Computed values

1. GeSi2O6 (C2), -1.2% uniaxial strain along [001]: DFT (LDA) (remark: doubtful) directionally averaged hole effective mass (harmonic mean) 3.193 m0
2. rhombohedral Na2NbBiO6 (R-3): DFT-PBEsol directionally averaged hole effective mass (harmonic mean) 3.602 m0
3. trigonal ScGe2SbTe5 (P3m1): DFT (LDA) directionally averaged hole effective mass (harmonic mean) 0.162 m0
4. tetragonal PbTiO3 (P4mm): DFT-r2SCAN directionally averaged hole effective mass (harmonic mean) 0.541 m0
5. tetragonal ScTaO4 (scandium tantalate) (I-4m2), +1.5% uniaxial strain along [100]: GLLB-SC directionally averaged hole effective mass (harmonic mean) 2.221 m0
6. InAlSb2 (P-4m2): PBE+D3(BJ) directionally averaged hole effective mass (harmonic mean) 0.083 m0
7. orthorhombic Bi2TeO6 (Cmce): DFT-PBEsol directionally averaged hole effective mass (harmonic mean) 2.429 m0
8. PbTiO2S (Pmm2): DFT-PBEsol directionally averaged hole effective mass (harmonic mean) 0.239 m0
9. hexagonal MoSeTe (P-6m2): DFT-PBE (remark: doubtful) directionally averaged hole effective mass (harmonic mean) 0.948 m0
10. ZrGeO4 (R-3m): SCAN (remark: doubtful) directionally averaged hole effective mass (harmonic mean) 2.509 m0
11. rhombohedral Na2BiSbO6 (R3), -0.5% biaxial strain in the (0001) plane: DFT-r2SCAN (remark: doubtful) directionally averaged hole effective mass (harmonic mean) 6.351 m0
12. Rb2KInF6 (Fm-3m), +3.6% biaxial strain in the (001) plane: DFT-PBEsol directionally averaged hole effective mass (harmonic mean) 2.255 m0, elastic strain energy 10.26 meV atom⁻¹, mean in-plane normal stress in the tension-positive convention 2.501 GPa
13. tetragonal Sr2TiSnO6 (P4mm), +2.25% biaxial strain in the (001) plane, other dimensions held: RPBE directionally averaged hole effective mass (harmonic mean) 1.135 m0
14. hexagonal ZrSiC2 (P63mc), +2.4% biaxial strain in the (0001) plane: DFT-PBE directionally averaged hole effective mass (harmonic mean) 0.872 m0
15. SbNbC2, two-dimensional (2D) nanosheet: GLLB-SC directionally averaged hole effective mass (harmonic mean) 0.732 m0
16. SrBa2F6 (P-3m1), +1.12% shear strain between [0001] and [11-20]: optB88-vdW (remark: doubtful) directionally averaged hole effective mass (harmonic mean) 5.091 m0
17. rhombohedral Li8HfO6 (R-3), on the lattice of Li8CeO6: DFT-PBEsol directionally averaged hole effective mass (harmonic mean) 2.000 m0
18. orthorhombic CuBiSeCl2 (Cmcm), on the lattice of CuBiSCl2: optB88-vdW (remark: doubtful) directionally averaged hole effective mass (harmonic mean) 1.199 m0
19. Hf3Si3N8 (P-6): optB88-vdW directionally averaged hole effective mass (harmonic mean) 3.212 m0
20. orthorhombic Sc6InN7 (Immm), at 3 GPa: DFT (LDA) (remark: doubtful: the gap is so narrow that the bands may be inverted) directionally averaged hole effective mass (harmonic mean) 0.395 m0
21. cubic NaNF6 (Fm-3m): GLLB-SC (remark: doubtful) directionally averaged hole effective mass (harmonic mean) 8.955 m0
22. trigonal GaAl2N3 (P3m1): DFT (LDA) directionally averaged hole effective mass (harmonic mean) 0.722 m0
23. monoclinic GeSi3O8 (C2/m), +0.5% biaxial strain in the (100) plane: DFT-PBEsol directionally averaged hole effective mass (harmonic mean) 1.237 m0, elastic strain energy 0.593 meV atom⁻¹, mean in-plane normal stress in the tension-positive convention 2.659 GPa
24. α-boron suboxide, -1.5% uniaxial strain along [0001]: SCAN (remark: doubtful) directionally averaged hole effective mass (harmonic mean) 0.500 m0
25. tetragonal BaCaTi2O6 (P4/mmm), +2.25% shear strain between [110] and [001]: rev-vdW-DF2 (remark: doubtful) directionally averaged hole effective mass (harmonic mean) 1.160 m0
26. phenacite-type germanium nitride, -0.5% biaxial strain in the (0001) plane: DFT-PBEsol directionally averaged hole effective mass (harmonic mean) 8.819 m0, elastic strain energy 0.788 meV atom⁻¹, mean in-plane normal stress in the tension-positive convention -2.054 GPa
27. hexagonal Y2InGaO6 (P-6m2): DFT (LDA) directionally averaged hole effective mass (harmonic mean) 1.186 m0
28. In2AlAs3 (Pm): DFT-PBEsol (remark: doubtful: the gap is so narrow that the bands may be inverted) directionally averaged hole effective mass (harmonic mean) 0.053 m0
29. monoclinic Zr2TiGeO8 (Cm), at 20 GPa: DFT-PBEsol directionally averaged hole effective mass (harmonic mean) 3.137 m0
30. monoclinic Ge2COS (Cc), -1.5% biaxial strain in the (001) plane: MS2 directionally averaged hole effective mass (harmonic mean) 1.608 m0
31. Hf3ZrO8 (P-42m), +1% biaxial strain in the (001) plane, other dimensions held: PW91 (remark: doubtful) directionally averaged hole effective mass (harmonic mean) 1.540 m0
32. hexagonal B2NP (P-6m2), at 2 GPa: PBE+D3 directionally averaged hole effective mass (harmonic mean) 0.091 m0